First-principles data

InGaZnO₄ in a low-density amorphous state at 5.24 g/cm³, O atom (bonded to 1 In, 1 Ga and 1 Zn; 2.97 Å from the defect) at an O vacancy holding one H (charge +1; as H on metal; the missing O was bonded to 2 Ga and 1 Zn; nearest metals Ga at 1.7 Å, Zn at 1.8 Å, Ga at 2.8 Å, Zn at 3.4 Å and Ga at 3.7 Å); LAK on r²SCAN geometries (remark: such values missed their lab check; a learned potential made the glass; the structure isn't a minimum in HSE06; includes a lasting rearrangement of the glass); oxygen-17 quadrupolar coupling C_Q: 5.80 MHz